Computed values

compound  case  method  remark  stable charge state at the VBM of Al₀.₂₅Ga₀.₇₅N [e]  q (EF at Al₀.₂₅Ga₀.₇₅N CBM) [e]
substitutional Ga on the Si site near the interface of Si₃N₄ on the polar faces of Al₀.₂₅Ga₀.₇₅N  5.0 Å into the amorphous Si3N4 from interface 2, the N face, (000-1), of Al0.25Ga0.75N against Si3N4, at a site bonded to 4 N  HSE06  one site in one model; shallow levels aren't counted  0.00  -1